Calculated properties

the reaction CH3NH* → CH2NH* + H* on Si-terminated NiSi2(111) by harmonic transition-state theory on RPBE//rev-vdW-DF2 → log10 of the forward rate constant in s⁻¹ at 200 °C 1.1, log10 of the forward rate constant in s⁻¹ at 300 °C 3.0, log10 of the forward rate constant in s⁻¹ at 400 °C 4.3, log10 of the reverse rate constant in s⁻¹ at 300 °C, per site at unit coverages 9.8
transfer of one chlorine atom from adsorbed Al(CH3CH(CH2)CH3)Cl2 to the Al/Rh-terminated RhAl(110) surface leaving adsorbed Al(CH3CH(CH2)CH3)Cl by harmonic transition-state theory on RPBE//rev-vdW-DF2 (remark: no saddle was found on the path) → log10 of the forward rate constant in s⁻¹ at 200 °C 12.2, log10 of the forward rate constant in s⁻¹ at 300 °C 12.6, log10 of the forward rate constant in s⁻¹ at 400 °C 12.8, log10 of the reverse rate constant in s⁻¹ at 300 °C, per site at unit coverages 11.4, log10 of the reaction probability per incident gas molecule at 300 °C -0.4
the reaction Al(CH3)* → Al* + CH3* on Mo(321) by harmonic transition-state theory on r²SCAN+rVV10//rev-vdW-DF2 (remark: the same calculation in rev-vdW-DF2 missed its lab check on barriers) → log10 of the forward rate constant in s⁻¹ at 200 °C 11.3, log10 of the forward rate constant in s⁻¹ at 300 °C 11.5, log10 of the forward rate constant in s⁻¹ at 400 °C 11.7, log10 of the reverse rate constant in s⁻¹ at 300 °C, per site at unit coverages 7.0
CCCC* → CCC* + C* step on silicon-terminated C54-TiSi2(111) by harmonic transition-state theory on rev-vdW-DF2 (remark: this method missed its lab check on barriers; the surface itself rearranges) → log10 of the forward rate constant in s⁻¹ at 200 °C 1.2, log10 of the forward rate constant in s⁻¹ at 300 °C 3.3, log10 of the forward rate constant in s⁻¹ at 400 °C 4.8, log10 of the reverse rate constant in s⁻¹ at 300 °C, per site at unit coverages -1.4
HCN(ads) → CN(ads) + H(ads) on the Rh(211) surface by harmonic transition-state theory on r²SCAN+rVV10//rev-vdW-DF2 (remark: the same calculation in rev-vdW-DF2 missed its lab check on barriers; the slab's lower magnetic state isn't used) → log10 of the forward rate constant in s⁻¹ at 200 °C 11.0, log10 of the forward rate constant in s⁻¹ at 300 °C 11.4, log10 of the forward rate constant in s⁻¹ at 400 °C 11.8, log10 of the reverse rate constant in s⁻¹ at 300 °C, per site at unit coverages 6.2, log10 of the reaction probability per incident gas molecule at 300 °C 0.0
surface reaction CH2C(CH2)CO_ads → CH2CCH2_ads + CO_ads over Ru(10-11) by harmonic transition-state theory on RPBE//rev-vdW-DF2 → log10 of the forward rate constant in s⁻¹ at 200 °C 11.4, log10 of the forward rate constant in s⁻¹ at 300 °C 11.9, log10 of the forward rate constant in s⁻¹ at 400 °C 12.3, log10 of the reverse rate constant in s⁻¹ at 300 °C, per site at unit coverages 2.8
elementary step SiCl2I2* + * → SiCl2I* + I* on tetragonal MoSi2(112) with Si termination by harmonic transition-state theory on rev-vdW-DF2 (remark: this method missed its lab check on barriers; an adsorbate has partly split) → log10 of the forward rate constant in s⁻¹ at 200 °C 10.9, log10 of the forward rate constant in s⁻¹ at 300 °C 11.2, log10 of the forward rate constant in s⁻¹ at 400 °C 11.4
the reaction Ta((CH3)3CN)(N(CH3)2)2* → Ta((CH3)3CN)(N(CH3)2)* + N(CH3)2* on Si-terminated TaSi2(10-12) by harmonic transition-state theory on RPBE//rev-vdW-DF2 (remark: the barrier may be too low, as DFT didn't follow the whole path) → log10 of the forward rate constant in s⁻¹ at 200 °C 13.0, log10 of the forward rate constant in s⁻¹ at 300 °C 13.1, log10 of the forward rate constant in s⁻¹ at 400 °C 13.0, log10 of the reverse rate constant in s⁻¹ at 300 °C, per site at unit coverages 5.9
the reaction RhCl(PF3)2* + SiH3* → Rh(PF3)2* + SiH3Cl* on Si-terminated MnP-type RhSi(011) (axes b < a < c) by harmonic transition-state theory on rev-vdW-DF2 (remark: this method missed its lab check on barriers) → log10 of the forward rate constant in s⁻¹ at 200 °C, per site at unit coverages 3.3, log10 of the forward rate constant in s⁻¹ at 300 °C, per site at unit coverages 5.0, log10 of the forward rate constant in s⁻¹ at 400 °C, per site at unit coverages 6.2, log10 of the reverse rate constant in s⁻¹ at 300 °C, per site at unit coverages 9.6
Al(C2H5)3Br(ads) + TiBr3(ads) → Al(C2H5)2Br(ads) + Ti(C2H5)Br3(ads) on Al-terminated γ-TiAl(110) by harmonic transition-state theory on rev-vdW-DF2 (remark: this method missed its lab check on barriers) → log10 of the forward rate constant in s⁻¹ at 200 °C, per site at unit coverages 8.1, log10 of the forward rate constant in s⁻¹ at 300 °C, per site at unit coverages 8.7, log10 of the forward rate constant in s⁻¹ at 400 °C, per site at unit coverages 9.1, log10 of the reverse rate constant in s⁻¹ at 300 °C, per site at unit coverages 3.9
the reaction CH3CCCCH2* → CH2CCCCH2* + H* on Co/Si-terminated CoSi2(110) by harmonic transition-state theory on optB88-vdW//rev-vdW-DF2 (remark: the same calculation in rev-vdW-DF2 missed its lab check on barriers) → log10 of the forward rate constant in s⁻¹ at 200 °C 4.5, log10 of the forward rate constant in s⁻¹ at 300 °C 5.9, log10 of the forward rate constant in s⁻¹ at 400 °C 6.9, log10 of the reverse rate constant in s⁻¹ at 300 °C, per site at unit coverages 9.8
the reaction cyclo[C(CH2)CHCHCHCH]* + O* → cyclo[C(CH)CHCHCHCH]* + OH* on Ir(211) by harmonic transition-state theory on r²SCAN+rVV10//rev-vdW-DF2 (remark: the same calculation in rev-vdW-DF2 missed its lab check on barriers) → log10 of the forward rate constant in s⁻¹ at 200 °C, per site at unit coverages -4.2, log10 of the forward rate constant in s⁻¹ at 300 °C, per site at unit coverages -1.2, log10 of the forward rate constant in s⁻¹ at 400 °C, per site at unit coverages 0.9, log10 of the reverse rate constant in s⁻¹ at 300 °C, per site at unit coverages 2.0
the reaction Cu(CH3CH(CH2)NC(CH3)NCH(CH3)CH3)* → Cu* + CH3CH(CH2)NC(CH3)NCH(CH3)CH3* on Al-terminated θ-CuAl2(001) by harmonic transition-state theory on optB88-vdW//rev-vdW-DF2 (remark: the same calculation in rev-vdW-DF2 missed its lab check on barriers; the saddle has no imaginary mode on a rigid slab; the surface itself rearranges) → log10 of the forward rate constant in s⁻¹ at 200 °C 6.1, log10 of the forward rate constant in s⁻¹ at 300 °C 7.2, log10 of the forward rate constant in s⁻¹ at 400 °C 8.0
dissociation of adsorbed CH3CH2CH into adsorbed CH3CH2C and H on the Al/Sc-terminated Al3Sc(111) surface by harmonic transition-state theory on optB88-vdW//rev-vdW-DF2 (remark: the same calculation in rev-vdW-DF2 missed its lab check on barriers) → log10 of the forward rate constant in s⁻¹ at 200 °C 1.4, log10 of the forward rate constant in s⁻¹ at 300 °C 3.6, log10 of the forward rate constant in s⁻¹ at 400 °C 5.1, log10 of the reverse rate constant in s⁻¹ at 300 °C, per site at unit coverages 6.8
CH3CHO(ads) → CH2CHO(ads) + H(ads) on the Cu(111) surface by harmonic transition-state theory on optB88-vdW//rev-vdW-DF2 (remark: the same calculation in rev-vdW-DF2 missed its lab check on barriers) → log10 of the forward rate constant in s⁻¹ at 200 °C 2.0, log10 of the forward rate constant in s⁻¹ at 300 °C 3.6, log10 of the forward rate constant in s⁻¹ at 400 °C 4.8, log10 of the reverse rate constant in s⁻¹ at 300 °C, per site at unit coverages 6.6, log10 of the reaction probability per incident gas molecule at 300 °C -8.9
splitting of surface-bound MoONCl into surface-bound MoON and one chlorine adatom on the (001) face of beta-Mo2N terminated by molybdenum and nitrogen by harmonic transition-state theory on optB88-vdW//rev-vdW-DF2 (remark: the same calculation in rev-vdW-DF2 missed its lab check on barriers) → log10 of the forward rate constant in s⁻¹ at 200 °C 6.7, log10 of the forward rate constant in s⁻¹ at 300 °C 7.7, log10 of the forward rate constant in s⁻¹ at 400 °C 8.4, log10 of the reverse rate constant in s⁻¹ at 300 °C, per site at unit coverages 10.8
SiH3* dissociation to SiH2* and H* on NiSi(010) with mixed Ni/Si termination (indexed with b < a < c) by harmonic transition-state theory on RPBE//rev-vdW-DF2 (remark: a pose with a barely broken bond is lower) → log10 of the forward rate constant in s⁻¹ at 200 °C 8.0, log10 of the forward rate constant in s⁻¹ at 300 °C 8.8, log10 of the forward rate constant in s⁻¹ at 400 °C 9.4
surface reaction WOCl4(ads) + BH2(ads) → WOCl3(ads) + BH2Cl(ads) on W(110) by harmonic transition-state theory on optB88-vdW//rev-vdW-DF2 (remark: the same calculation in rev-vdW-DF2 missed its lab check on barriers; only an estimate, as no saddle converged; further bonds break past the saddle) → log10 of the forward rate constant in s⁻¹ at 200 °C, per site at unit coverages 7.9, log10 of the forward rate constant in s⁻¹ at 300 °C, per site at unit coverages 8.7, log10 of the forward rate constant in s⁻¹ at 400 °C, per site at unit coverages 9.2, log10 of the reverse rate constant in s⁻¹ at 300 °C, per site at unit coverages 5.9
the reaction SiHCl3* → SiCl3* + H* on Co/Si-terminated CoSi(100) precovered with 7.7 O per nm², 1.17 nm² cell by harmonic transition-state theory on rev-vdW-DF2 (remark: this method missed its lab check on clean surfaces' barriers; the surface itself rearranges; the layer rearranges into a lower form than its reference; an adsorbed state may be short-lived; it may split as it lands; the layer has a lower arrangement that the search missed; counts from the reactant's rearranged layer; the barrier may be too low, as DFT didn't follow the whole path) → log10 of the forward rate constant in s⁻¹ at 200 °C 10.2, log10 of the forward rate constant in s⁻¹ at 300 °C 10.6, log10 of the forward rate constant in s⁻¹ at 400 °C 10.9
step in which adsorbed AlH(CH3)2Br and adsorbed TaBr4 react to give adsorbed Al(CH3)2Br and adsorbed TaHBr4 on Al-terminated Al3Ta(110) by harmonic transition-state theory on r²SCAN+rVV10//rev-vdW-DF2 (remark: the same calculation in rev-vdW-DF2 missed its lab check on barriers; close to its periodic image, so may depend on the cell's size; the barrier may be too low, as DFT didn't follow the whole path; a much lower path may exist) → log10 of the forward rate constant in s⁻¹ at 200 °C, per site at unit coverages -8.4, log10 of the forward rate constant in s⁻¹ at 300 °C, per site at unit coverages -4.9, log10 of the forward rate constant in s⁻¹ at 400 °C, per site at unit coverages -2.4, log10 of the reverse rate constant in s⁻¹ at 300 °C, per site at unit coverages -5.2
elementary step Ta(NH2)Cl5(ad) → TaCl5(ad) + NH2(ad) on ε-TaN(10-11) terminated by N atoms by harmonic transition-state theory on optB88-vdW//rev-vdW-DF2 (remark: the same calculation in rev-vdW-DF2 missed its lab check on barriers; further bonds break past the saddle) → log10 of the forward rate constant in s⁻¹ at 200 °C 9.1, log10 of the forward rate constant in s⁻¹ at 300 °C 9.9, log10 of the forward rate constant in s⁻¹ at 400 °C 10.5, log10 of the reverse rate constant in s⁻¹ at 300 °C, per site at unit coverages -11.8
HCOOH(ads) → HCOO(ads) + H(ads) on the Co(0001) surface by harmonic transition-state theory on RPBE//rev-vdW-DF2 → log10 of the forward rate constant in s⁻¹ at 200 °C 10.0, log10 of the forward rate constant in s⁻¹ at 300 °C 10.6, log10 of the forward rate constant in s⁻¹ at 400 °C 11.0, log10 of the reverse rate constant in s⁻¹ at 300 °C, per site at unit coverages 5.2, log10 of the reaction probability per incident gas molecule at 300 °C -5.7
step in which adsorbed AlH(CH3)2 and adsorbed RuF5 react to give adsorbed AlH(CH3)2F and adsorbed RuF4 on Al-terminated RuAl(100) by harmonic transition-state theory on rev-vdW-DF2 (remark: this method missed its lab check on barriers) → log10 of the forward rate constant in s⁻¹ at 200 °C, per site at unit coverages 7.7, log10 of the forward rate constant in s⁻¹ at 300 °C, per site at unit coverages 8.7, log10 of the forward rate constant in s⁻¹ at 400 °C, per site at unit coverages 9.5, log10 of the reverse rate constant in s⁻¹ at 300 °C, per site at unit coverages -9.7
the reaction CH3N(CH2)CH2CN(CH3)CH3* + O* → CH3N(CH)CH2CN(CH3)CH3* + OH* on Ni(111) by harmonic transition-state theory on RPBE//rev-vdW-DF2 → log10 of the forward rate constant in s⁻¹ at 200 °C, per site at unit coverages -0.2, log10 of the forward rate constant in s⁻¹ at 300 °C, per site at unit coverages 2.2, log10 of the forward rate constant in s⁻¹ at 400 °C, per site at unit coverages 3.9, log10 of the reverse rate constant in s⁻¹ at 300 °C, per site at unit coverages 4.5